Relaxed structures from a DFT study of interstitial F at the metastable form of the coincidence interface of C54 TiSi2(001) with N-terminated TiN(111)

They can include metastable forms and reference structures, such as a clean host or a free molecule. Learned potentials proposed many of the starting structures, and made any amorphous part.

A periodic cell (FN76Si80Ti97), relaxed in r2SCAN with the first 59 atoms held:
254
Lattice="11.873 4.1324 0 2.3153 12.3972 0 0.2345 0.0124 21.0248" pbc="T T T"
Ti 6.356 7.856 17.347
Ti 3.435 8.077 17.347
Ti 5.11 10.427 17.323
Ti 6.681 12.847 17.29
Ti 1.513 0.639 17.364
Ti 5.979 2.877 17.383
Ti 3.102 3.053 17.412
Ti 10.534 5.026 17.408
Ti 7.616 5.262 17.356
Ti 4.733 5.464 17.391
Ti 12.098 7.407 17.391
Ti 9.21 7.651 17.359
Ti 10.799 10.035 17.421
Ti 7.928 10.238 17.39
Ti 2.23 10.663 17.45
Ti 9.538 12.677 17.424
Ti 11.206 15.053 17.409
Ti 1.791 5.681 17.458
Ti 12.423 12.433 17.457
N 4.486 2.087 18.432
N 7.726 6.929 18.438
N 1.609 2.26 18.488
N 6.113 4.529 18.548
N 10.602 6.675 18.456
N 1.984 7.333 18.47
N 6.452 9.472 18.51
N 5.291 12.108 18.544
N 3.703 9.65 18.623
N 10.833 11.763 18.592
N 7.948 11.984 18.611
N 9.711 14.342 18.601
N 14.264 16.41 18.648
N 9.004 4.4 18.669
N 12.093 9.033 18.698
N 9.258 9.31 18.657
N 12.606 14.183 18.709
N 4.814 7.095 19.03
N 3.217 4.712 19.062
Si 6.618 12.36 19.894
Si 4.128 8.533 19.989
Ti 9.077 11.016 20.009
Ti 4.155 11.219 19.973
Si 8.97 5.514 20.142
Si 1.839 1.852 20.22
Ti 4.311 2.91 20.194
Si 4.253 5.746 20.193
Ti 6.744 7.011 20.166
Ti 11.431 7.12 20.215
Si 9.136 8.355 20.225
Si 6.536 9.832 20.239
Si 9.004 14.188 20.235
Ti 11.276 15.274 20.156
Si 6.627 4.293 20.251
Si 11.645 4.557 20.297
Si 11.561 9.672 20.328
Si 11.361 12.067 20.288
Si 13.204 13.62 20.29
Si 1.997 4.238 20.426
Ti 1.834 7.019 20.368
Ti 2.796 9.063 1.207
Ti 7.589 9.065 1.247
Si 7.557 11.801 1.218
Ti 5.25 13.245 1.185
Ti 9.942 13.198 1.248
Ti 9.985 4.944 1.296
Ti 5.231 4.984 1.3
Si 5.201 7.71 1.299
Si 9.976 10.43 1.345
Si 5.212 10.573 1.276
Si 2.769 11.773 1.292
Si 5.275 2.243 1.385
Si 0.554 2.263 1.425
Si 7.562 3.538 1.365
Si 2.889 3.582 1.408
Si 2.918 6.332 1.376
Si 7.683 6.364 1.369
Si 9.952 7.648 1.403
Si 12.348 14.675 1.353
Ti 12.4 9.083 1.458
Si 12.285 11.762 1.509
Si 5.275 6.38 3.443
Ti 5.217 9.114 3.394
Si 2.869 10.477 3.446
Si 7.639 10.488 3.392
Si 5.154 11.845 3.379
Si 9.928 11.812 3.446
Ti 7.585 13.193 3.427
Ti 0.488 0.797 3.465
Si 2.912 2.176 3.453
Si 5.235 3.561 3.472
Si 9.955 3.567 3.52
Ti 7.64 4.946 3.494
Ti 2.868 4.97 3.507
Si 10.041 6.332 3.5
Si 2.808 7.726 3.451
Si 7.606 7.696 3.452
Si 12.331 7.663 3.537
Ti 9.998 9.078 3.502
Ti 12.327 13.242 3.502
Si 10.003 14.605 3.469
Si 12.395 10.481 3.56
Si 6.449 8.441 5.524
Si 3.995 9.744 5.546
Ti 6.393 11.178 5.521
Si 4.07 12.567 5.545
Si 4.08 1.492 5.579
Ti 1.731 2.916 5.616
Ti 6.437 2.892 5.619
Si 4.112 4.297 5.595
Si 6.424 5.662 5.561
Ti 8.821 7.03 5.633
Ti 4.039 7.053 5.587
Si 1.706 8.424 5.638
Si 8.745 9.779 5.573
Ti 11.136 11.162 5.625
Si 8.814 12.578 5.616
Si 8.813 4.259 5.676
Si 1.636 5.615 5.653
Si 11.21 5.624 5.665
Si 11.193 8.435 5.675
Si 11.098 13.86 5.665
Ti 13.537 15.275 5.661
Si 1.792 1.501 7.636
Si 6.417 9.773 7.601
Ti 4.108 11.138 7.64
Ti 4.053 2.92 7.726
Si 6.104 4.441 7.707
Si 3.833 5.628 7.666
Ti 6.343 7.039 7.67
Si 8.53 8.432 7.715
Si 11.403 4.272 7.824
Si 9.093 5.619 7.764
Ti 1.67 6.984 7.765
Ti 11.237 7.063 7.804
Si 4.098 8.405 7.804
Si 11.36 9.787 7.776
Ti 8.749 11.101 7.753
Si 6.447 12.533 7.773
Si 11.142 12.521 7.789
Si 8.646 13.774 7.814
Ti 11.201 15.252 7.81
Si 1.663 4.23 7.927
Si 13.439 13.828 7.85
F 7.386 3.838 8.947
Si 7.916 6.793 9.515
Si 9.72 9.33 9.454
Si 3.245 9.775 9.537
Si 5.823 11.001 9.696
Si 5.614 8.121 9.804
Ti 4.887 5.487 9.927
Ti 3.731 12.839 9.867
Ti 10.417 5.046 10.028
Si 9.422 11.904 10.007
Ti 12.454 12.499 10.022
Ti 5.92 2.802 10.084
Si 3.153 3.094 10.073
Si 1.741 5.779 10.105
Si 12.069 7.431 10.158
Si 11.306 15.021 10.331
N 6.229 9.518 10.772
N 1.65 2.425 10.926
N 3.135 4.754 10.922
N 4.885 7.146 11.111
N 12.337 9.007 11.067
N 10.858 11.767 11.085
N 5.208 12.068 11.071
N 9.777 14.378 11.124
N 4.401 2.212 11.171
N 11.845 4.12 11.162
N 9.01 4.206 11.22
N 6.063 4.489 11.168
N 10.747 6.713 11.194
N 7.787 6.894 11.214
N 1.877 7.251 11.176
N 9.409 9.279 11.173
N 3.474 9.687 11.246
N 8.162 11.931 11.223
N 12.491 14.104 11.265
Ti 7.874 8.594 12.3
Ti 6.608 11.203 12.312
Ti 3.052 1.354 12.361
Ti 7.464 3.647 12.41
Ti 9.16 5.968 12.378
Ti 6.249 6.151 12.373
Ti 3.312 6.446 12.372
Ti 10.714 8.347 12.411
Ti 4.917 8.789 12.382
Ti 2.024 8.977 12.401
Ti 12.238 10.752 12.428
Ti 9.478 10.947 12.446
Ti 3.659 11.393 12.353
Ti 8.177 13.587 12.367
Ti 4.597 3.836 12.491
Ti 1.755 4.033 12.51
Ti 12.029 5.725 12.473
Ti 10.985 13.374 12.495
Ti 12.773 15.756 12.466
N 1.524 0.657 13.633
N 5.991 2.863 13.643
N 4.718 5.489 13.638
N 9.217 7.644 13.612
N 6.344 7.856 13.582
N 3.436 8.059 13.635
N 7.936 10.228 13.597
N 5.074 10.446 13.584
N 6.691 12.845 13.609
N 3.105 3.05 13.653
N 10.522 5.033 13.66
N 7.638 5.26 13.652
N 1.833 5.685 13.653
N 12.124 7.43 13.656
N 10.825 10.011 13.687
N 2.205 10.644 13.67
N 12.415 12.399 13.671
N 9.549 12.64 13.684
N 11.194 15.042 13.691
Ti 7.71 6.916 14.841
Ti 8.063 11.902 14.831
Ti 5.173 12.099 14.828
Ti 4.482 2.158 14.868
Ti 1.624 2.351 14.894
Ti 9.015 4.301 14.896
Ti 6.111 4.528 14.922
Ti 3.238 4.744 14.918
Ti 10.629 6.698 14.894
Ti 4.844 7.105 14.857
Ti 1.954 7.303 14.929
Ti 12.215 9.086 14.915
Ti 9.328 9.313 14.867
Ti 6.451 9.507 14.859
Ti 3.575 9.719 14.876
Ti 12.577 14.06 14.933
Ti 9.687 14.32 14.919
Ti 14.195 16.461 14.925
Ti 10.95 11.687 14.962
N 2.994 1.403 16.102
N 7.508 3.58 16.143
N 12.005 5.739 16.137
N 9.122 5.974 16.131
N 6.212 6.183 16.133
N 10.716 8.383 16.143
N 7.823 8.576 16.1
N 4.962 8.768 16.09
N 6.575 11.17 16.066
N 3.708 11.372 16.139
N 8.183 13.592 16.105
N 4.6 3.809 16.152
N 1.733 4.019 16.161
N 3.336 6.39 16.171
N 2.071 8.993 16.166
N 12.324 10.75 16.197
N 9.422 10.983 16.168
N 11.057 13.376 16.177
N 12.709 15.738 16.171

A periodic cell (FN76Si80Ti97), relaxed in r2SCAN with the first 59 atoms held:
254
Lattice="11.873 4.1324 0 2.3153 12.3972 0 0.2345 0.0124 21.0248" pbc="T T T"
Ti 6.356 7.856 17.347
Ti 3.435 8.077 17.347
Ti 5.11 10.427 17.323
Ti 6.681 12.847 17.29
Ti 1.513 0.639 17.364
Ti 5.979 2.877 17.383
Ti 3.102 3.053 17.412
Ti 10.534 5.026 17.408
Ti 7.616 5.262 17.356
Ti 4.733 5.464 17.391
Ti 12.098 7.407 17.391
Ti 9.21 7.651 17.359
Ti 10.799 10.035 17.421
Ti 7.928 10.238 17.39
Ti 2.23 10.663 17.45
Ti 9.538 12.677 17.424
Ti 11.206 15.053 17.409
Ti 1.791 5.681 17.458
Ti 12.423 12.433 17.457
N 4.486 2.087 18.432
N 7.726 6.929 18.438
N 1.609 2.26 18.488
N 6.113 4.529 18.548
N 10.602 6.675 18.456
N 1.984 7.333 18.47
N 6.452 9.472 18.51
N 5.291 12.108 18.544
N 3.703 9.65 18.623
N 10.833 11.763 18.592
N 7.948 11.984 18.611
N 9.711 14.342 18.601
N 14.264 16.41 18.648
N 9.004 4.4 18.669
N 12.093 9.033 18.698
N 9.258 9.31 18.657
N 12.606 14.183 18.709
N 4.814 7.095 19.03
N 3.217 4.712 19.062
Si 6.618 12.36 19.894
Si 4.128 8.533 19.989
Ti 9.077 11.016 20.009
Ti 4.155 11.219 19.973
Si 8.97 5.514 20.142
Si 1.839 1.852 20.22
Ti 4.311 2.91 20.194
Si 4.253 5.746 20.193
Ti 6.744 7.011 20.166
Ti 11.431 7.12 20.215
Si 9.136 8.355 20.225
Si 6.536 9.832 20.239
Si 9.004 14.188 20.235
Ti 11.276 15.274 20.156
Si 6.627 4.293 20.251
Si 11.645 4.557 20.297
Si 11.561 9.672 20.328
Si 11.361 12.067 20.288
Si 13.204 13.62 20.29
Si 1.997 4.238 20.426
Ti 1.834 7.019 20.368
Ti 2.791 9.064 1.204
Ti 7.584 9.059 1.243
Si 7.552 11.792 1.2
Ti 5.244 13.244 1.178
Ti 9.936 13.191 1.243
Ti 9.982 4.946 1.293
Ti 5.229 4.992 1.291
Si 5.193 7.709 1.296
Si 9.974 10.425 1.347
Si 5.204 10.571 1.268
Si 2.763 11.774 1.29
Si 12.341 14.672 1.347
Si 5.268 2.249 1.372
Si 0.546 2.265 1.425
Si 7.56 3.541 1.36
Si 2.893 3.598 1.395
Si 2.915 6.337 1.374
Si 7.679 6.357 1.363
Si 9.945 7.647 1.407
Ti 12.394 9.084 1.46
Si 12.278 11.756 1.512
Si 2.84 2.185 3.411
Si 5.217 3.579 3.442
Si 5.277 6.383 3.445
Si 2.791 7.726 3.447
Si 7.612 7.681 3.446
Ti 5.204 9.112 3.383
Si 2.868 10.477 3.439
Si 7.632 10.482 3.375
Si 5.141 11.852 3.371
Ti 7.582 13.189 3.388
Si 9.993 14.593 3.449
Ti 0.472 0.8 3.469
Si 9.949 3.567 3.503
Ti 7.614 4.944 3.492
Ti 2.846 4.975 3.498
Si 10.021 6.333 3.508
Si 12.3 7.67 3.54
Ti 9.983 9.076 3.51
Si 9.919 11.809 3.45
Ti 12.317 13.243 3.498
Si 12.373 10.481 3.573
Si 4.087 1.646 5.422
Si 6.434 8.376 5.479
Si 3.983 9.734 5.544
Ti 6.383 11.176 5.475
Ti 1.695 2.918 5.608
Ti 6.439 2.91 5.568
Si 8.844 4.249 5.627
Si 4.1 4.312 5.576
Si 6.365 5.593 5.613
Ti 4.019 7.044 5.581
Si 1.689 8.423 5.64
Si 8.724 9.81 5.575
Ti 11.107 11.167 5.649
Si 4.047 12.562 5.559
Si 8.777 12.598 5.612
Ti 13.529 15.274 5.639
Si 1.629 5.606 5.662
Si 11.172 5.612 5.679
Ti 8.795 7.011 5.664
Si 11.171 8.431 5.693
Si 11.078 13.859 5.657
Si 6.223 12.779 7.398
Si 6.269 9.659 7.475
Si 3.917 5.598 7.645
Si 1.679 1.541 7.666
Ti 4.028 2.927 7.691
Ti 6.345 7.02 7.676
Si 8.458 8.51 7.691
Ti 4.098 11.116 7.667
Si 11.339 4.238 7.83
Si 6.458 4.271 7.846
Si 8.813 5.496 7.821
Ti 1.662 6.987 7.77
Ti 11.134 7.046 7.825
Si 4.089 8.355 7.82
Si 11.344 9.775 7.791
Ti 8.666 11.149 7.781
Si 11.079 12.535 7.831
Si 8.686 13.926 7.763
Si 13.346 13.866 7.818
Ti 11.093 15.26 7.804
Si 1.632 4.237 7.916
F 7.074 11.572 9.269
Si 8 6.9 9.534
Si 9.683 9.319 9.467
Si 3.115 9.651 9.526
Si 5.628 8.046 9.812
Si 5.597 10.904 9.767
Ti 1.39 0.456 9.883
Ti 4.969 5.422 9.898
Ti 10.383 5.047 10.032
Ti 12.468 12.534 10.013
Ti 6.024 2.826 10.054
Si 3.193 3.086 10.074
Si 1.77 5.77 10.105
Si 9.527 11.896 10.055
Si 12.081 7.426 10.156
Si 11.19 15.071 10.289
N 6.175 9.49 10.726
N 1.659 2.419 10.926
N 3.163 4.743 10.913
N 4.431 2.209 11.148
N 4.892 7.106 11.117
N 12.353 9.003 11.063
N 10.91 11.742 11.144
N 5.183 12.048 11.088
N 11.829 4.123 11.165
N 8.997 4.222 11.238
N 6.119 4.482 11.18
N 10.749 6.717 11.194
N 7.788 6.923 11.232
N 1.891 7.241 11.179
N 9.409 9.286 11.196
N 3.474 9.687 11.236
N 12.448 14.138 11.23
N 9.762 14.355 11.191
N 8.248 11.941 11.291
Ti 7.891 8.588 12.338
Ti 6.623 11.216 12.34
Ti 3.056 1.355 12.353
Ti 7.481 3.648 12.447
Ti 9.163 5.972 12.386
Ti 6.263 6.146 12.381
Ti 3.325 6.439 12.364
Ti 10.728 8.344 12.413
Ti 4.915 8.788 12.372
Ti 2.022 8.981 12.39
Ti 12.263 10.748 12.43
Ti 3.644 11.387 12.355
Ti 8.177 13.591 12.366
Ti 12.761 15.747 12.446
Ti 4.612 3.828 12.477
Ti 1.761 4.023 12.508
Ti 12.025 5.725 12.476
Ti 9.492 10.942 12.487
Ti 11.001 13.379 12.511
N 1.528 0.657 13.627
N 3.115 3.047 13.647
N 4.726 5.484 13.635
N 9.224 7.646 13.623
N 6.343 7.858 13.587
N 3.437 8.055 13.626
N 7.944 10.23 13.615
N 5.077 10.442 13.578
N 6.697 12.846 13.611
N 5.996 2.862 13.653
N 10.523 5.031 13.66
N 7.643 5.264 13.666
N 1.845 5.677 13.652
N 12.131 7.426 13.659
N 10.845 10.007 13.7
N 2.201 10.642 13.666
N 12.425 12.397 13.671
N 9.562 12.644 13.703
N 11.202 15.04 13.705
Ti 7.712 6.916 14.85
Ti 8.069 11.903 14.841
Ti 5.176 12.096 14.823
Ti 4.486 2.152 14.865
Ti 1.628 2.348 14.893
Ti 9.021 4.302 14.9
Ti 6.111 4.527 14.929
Ti 3.244 4.739 14.914
Ti 10.633 6.702 14.897
Ti 4.848 7.104 14.855
Ti 1.96 7.301 14.925
Ti 12.227 9.081 14.919
Ti 9.335 9.313 14.882
Ti 6.456 9.508 14.865
Ti 3.58 9.717 14.87
Ti 12.584 14.062 14.936
Ti 9.691 14.32 14.931
Ti 14.198 16.46 14.923
Ti 10.965 11.686 14.976
N 2.995 1.401 16.101
N 7.51 3.583 16.147
N 12.008 5.738 16.135
N 9.127 5.974 16.135
N 6.212 6.183 16.135
N 10.722 8.382 16.148
N 7.825 8.576 16.105
N 4.962 8.766 16.089
N 6.576 11.17 16.069
N 3.709 11.37 16.138
N 8.184 13.593 16.11
N 4.601 3.806 16.152
N 1.739 4.015 16.163
N 3.338 6.387 16.171
N 2.075 8.992 16.165
N 12.332 10.747 16.202
N 9.427 10.984 16.174
N 11.061 13.376 16.181
N 12.712 15.739 16.173

A slab (FN76Si80Ti97), relaxed in r2SCAN with the first 59 atoms held:
254
Lattice="11.873 4.1324 0 2.3153 12.3972 0 0 0 33.23" pbc="T T F"
Ti 6.681 12.847 12.448
Ti 1.513 0.639 12.522
Ti 5.979 2.877 12.541
Ti 7.616 5.262 12.514
Ti 4.733 5.464 12.549
Ti 12.098 7.407 12.549
Ti 9.21 7.651 12.517
Ti 6.356 7.856 12.505
Ti 3.435 8.077 12.505
Ti 7.928 10.238 12.548
Ti 5.11 10.427 12.481
Ti 3.102 3.053 12.57
Ti 10.534 5.026 12.566
Ti 1.791 5.681 12.616
Ti 10.799 10.035 12.579
Ti 2.23 10.663 12.608
Ti 12.423 12.433 12.615
Ti 9.538 12.677 12.582
Ti 11.206 15.053 12.567
N 4.486 2.087 13.59
N 1.609 2.26 13.645
N 10.602 6.675 13.614
N 7.726 6.929 13.596
N 1.984 7.333 13.628
N 6.113 4.529 13.705
N 6.452 9.472 13.668
N 5.291 12.108 13.702
N 9.004 4.4 13.827
N 9.258 9.31 13.815
N 3.703 9.65 13.781
N 10.833 11.763 13.75
N 7.948 11.984 13.769
N 2.391 12.278 13.806
N 9.711 14.342 13.759
N 12.093 9.033 13.856
N 12.606 14.183 13.867
N 3.217 4.712 14.22
N 4.814 7.095 14.188
Si 4.128 8.533 15.147
Ti 4.155 11.219 15.131
Si 6.618 12.36 15.052
Ti 9.077 11.016 15.167
Si 8.97 5.514 15.3
Ti 6.744 7.011 15.324
Ti 11.276 15.274 15.314
Si 1.839 1.852 15.378
Ti 4.311 2.91 15.352
Si 6.627 4.293 15.409
Si 4.253 5.746 15.351
Ti 11.431 7.12 15.373
Si 9.136 8.355 15.383
Si 6.536 9.832 15.397
Si 11.361 12.067 15.446
Si 13.204 13.62 15.448
Si 9.004 14.188 15.393
Si 11.645 4.557 15.455
Ti 1.834 7.019 15.526
Si 11.561 9.672 15.485
Si 1.997 4.238 15.583
N 4.492 2.131 6.512
N 1.606 2.35 6.52
N 8.991 4.295 6.523
N 6.107 4.516 6.523
N 3.222 4.738 6.53
N 10.604 6.695 6.522
N 7.722 6.906 6.512
N 4.834 7.121 6.518
N 1.954 7.342 6.543
N 12.217 9.093 6.538
N 9.342 9.304 6.518
N 6.456 9.517 6.503
N 3.566 9.732 6.517
N 10.96 11.694 6.539
N 8.079 11.915 6.509
N 5.188 12.133 6.5
N 2.306 12.348 6.519
N 12.568 14.083 6.536
N 9.697 14.304 6.526
Ti 2.987 1.401 7.331
Ti 11.981 5.747 7.349
Ti 9.1 5.964 7.343
Ti 6.218 6.186 7.342
Ti 7.836 8.576 7.332
Ti 4.951 8.792 7.333
Ti 9.45 10.969 7.347
Ti 6.569 11.188 7.317
Ti 3.688 11.401 7.332
Ti 8.185 13.583 7.337
Ti 7.484 3.575 7.351
Ti 4.6 3.795 7.351
Ti 1.721 4.011 7.361
Ti 3.334 6.402 7.363
Ti 10.717 8.356 7.354
Ti 2.071 9.008 7.37
Ti 12.329 10.752 7.383
Ti 11.067 13.358 7.368
Ti 12.682 15.75 7.355
N 1.493 0.676 8.874
N 5.998 2.849 8.876
N 3.106 3.077 8.881
N 10.495 5.024 8.887
N 7.62 5.236 8.88
N 4.72 5.457 8.894
N 1.838 5.677 8.906
N 12.101 7.426 8.886
N 9.222 7.636 8.881
N 6.335 7.842 8.867
N 3.453 8.063 8.886
N 10.834 10.031 8.91
N 7.962 10.245 8.867
N 5.07 10.464 8.858
N 2.19 10.673 8.89
N 12.447 12.419 8.912
N 9.579 12.639 8.891
N 6.693 12.863 8.865
N 11.199 15.027 8.9
Ti 4.495 2.157 10.019
Ti 1.605 2.348 10.043
Ti 9 4.295 10.035
Ti 10.61 6.686 10.038
Ti 7.711 6.892 10.024
Ti 4.83 7.116 10.023
Ti 9.339 9.3 10.03
Ti 6.451 9.513 10.016
Ti 3.571 9.724 10.036
Ti 8.079 11.912 10.008
Ti 5.183 12.124 9.986
Ti 9.697 14.315 10.037
Ti 6.108 4.52 10.07
Ti 3.227 4.74 10.069
Ti 1.956 7.326 10.096
Ti 12.222 9.088 10.064
Ti 10.96 11.697 10.091
Ti 2.311 12.333 10.06
Ti 12.584 14.076 10.069
N 6.578 11.177 11.229
N 2.993 1.411 11.26
N 7.504 3.575 11.299
N 4.599 3.806 11.309
N 1.727 4.014 11.32
N 12.001 5.738 11.29
N 9.12 5.966 11.294
N 6.207 6.178 11.291
N 3.331 6.391 11.327
N 10.719 8.376 11.299
N 7.827 8.576 11.268
N 4.96 8.772 11.256
N 2.068 9.005 11.328
N 9.433 10.984 11.322
N 3.706 11.385 11.295
N 11.064 13.375 11.332
N 8.192 13.594 11.264
N 12.706 15.745 11.328
N 12.322 10.753 11.353
Ti 3.026 9.061 17.382
Ti 7.816 9.076 17.435
Si 7.787 11.816 17.418
Ti 5.474 13.25 17.373
Ti 10.167 13.203 17.435
Ti 5.463 4.988 17.487
Ti 10.213 4.956 17.462
Si 5.428 7.712 17.495
Si 10.206 10.441 17.535
Si 5.452 10.572 17.472
Si 3.004 11.777 17.458
Si 12.569 14.672 17.526
Si 5.506 2.244 17.583
Si 0.785 2.278 17.607
Si 7.786 3.542 17.551
Si 3.12 3.589 17.596
Si 3.15 6.33 17.563
Si 7.91 6.378 17.557
Si 10.187 7.67 17.574
Ti 12.63 9.094 17.642
Si 12.511 11.77 17.694
Ti 0.728 0.796 19.622
Si 3.136 2.185 19.645
Si 10.156 3.592 19.647
Si 10.231 6.339 19.643
Si 5.522 6.373 19.643
Si 3.049 7.727 19.622
Si 7.81 7.708 19.643
Ti 5.455 9.111 19.604
Si 3.119 10.464 19.581
Si 7.851 10.497 19.588
Si 10.142 11.828 19.641
Si 5.397 11.853 19.582
Si 0.698 3.552 19.72
Si 5.449 3.558 19.675
Ti 3.11 4.969 19.706
Ti 7.84 4.95 19.682
Ti 10.208 9.09 19.688
Si 12.608 10.485 19.747
Ti 7.798 13.208 19.654
Ti 12.559 13.249 19.689
Si 10.211 14.598 19.659
Si 11.399 5.685 21.733
Si 4.228 9.77 21.726
Ti 6.611 11.159 21.733
Si 4.277 12.546 21.745
Ti 13.752 15.274 21.696
Si 4.254 1.502 21.828
Ti 1.918 2.879 21.801
Ti 6.689 2.908 21.818
Si 4.321 4.234 21.846
Si 9.089 4.279 21.813
Si 6.603 5.599 21.831
Si 1.888 5.657 21.823
Ti 4.256 6.997 21.756
Ti 9.035 7.037 21.781
Si 1.909 8.396 21.823
Si 6.675 8.425 21.768
Si 11.395 8.462 21.841
Si 8.963 9.794 21.789
Ti 11.355 11.167 21.823
Si 9.035 12.574 21.811
Si 11.326 13.876 21.86
Si 11.439 4.281 23.701
Si 4.439 8.378 23.796
Si 13.671 13.985 23.839
Si 1.771 4.332 23.871
Si 4.38 5.625 23.869
Ti 6.693 7.007 23.94
Ti 11.387 7.101 23.94
Si 8.832 8.479 23.902
Ti 4.249 11.154 23.895
Si 6.645 12.49 23.897
Si 1.798 1.378 23.968
Si 9.087 5.617 23.968
Ti 1.987 7.043 24.016
Si 6.645 9.77 23.968
Si 11.59 9.787 23.969
Ti 9.004 11.151 23.97
Si 11.59 12.439 23.993
Si 8.763 13.917 23.992
Ti 11.388 15.274 24.018
Ti 4.172 2.898 24.081
Si 6.82 4.369 24.107
Si 3.292 9.254 25.671
Si 10.095 9.326 25.708
Si 10.063 12.91 25.693
Si 2.905 5.073 25.83
Si 1.593 2.803 25.938
Ti 11.199 5.219 25.885
Si 9.383 7.055 25.941
Si 5.446 7.963 26.015
Si 5.624 10.519 26.029
Ti 5.522 13.155 25.996
Ti 12.568 13.607 26.049
Ti 5.471 5.225 26.138
Ti 6.848 2.909 26.224
Si 9.441 3.508 26.501
Si 4.144 3.039 26.66
F 6.784 4.575 27.404
